PET-OMat-S (machine-learned potential) predicts that AgTaSe3 (Cmcm) has a volume of 21.7 Å³/atom.

r²SCAN gives Mg2SSe (P-4m2) (+2.4% uniaxial strain along [001]) a mean transverse strain of -0.955 %.